First-principles data

compound & case & method & remark & result \\
\hline
single MoS$_{2}$ sheet on a polar monolayer Al$_{2}$Se$_{3}$ substrate of the α-In$_{2}$Se$_{3}$ structure type & MoS$_{2}$ (2×2) rotated 30° on the six-coordinate face of the polar monolayer (√3×√3), the latter strained to match and polarized away from the interface & rev-vdW-DF2 & not checked against measurements & theoretical E$_{gap}$ 1.15 eV \\
an O vacancy near the interface of amorphous HfO2 on amorphous Al2O3 & 0.1 Å into the amorphous Al2O3 from interface 1, total charge 0, reaction: the O vacancy + H2 → 2 H on its cations & HSE06 & one path at one site in one model; not checked against measurements & energy of reaction (final minus initial state) -1.21 eV \\